VFe$_5$Al$_4$ in P4/mmm by PBEsol -> net magnetization 0.19 Bohr magnetons per atom
AgCr$_4$MnSe$_8$ in F$\bar{4}$3m, (001)-plane biaxial strain: -0.8% by PET-OMat-S (machine-learned potential) -> total energy per atom referenced to zero strain 0.612 meV/atom, average in-plane stress (σ$_{xx}$ + σ$_{yy}$)/2 (tensile > 0) -0.605 GPa
Sb$_2$B$_3$N$_3$P$_2$ in R3m by r2SCAN+rVV10 -> D(E) averaged from about 0.2 eV below to about 0.2 eV above E$_F$ 0.200 states/eV per atom
Ba$_2$Zn$_2$Ge in C2/c by PET-OMAD-S (machine-learned potential) (remark: doubtful: it relaxed to a cell whose proportions differ from the given one's by over 8%) -> softest optical mode frequency at q = 0 (negative if unstable) 28.22 cm⁻¹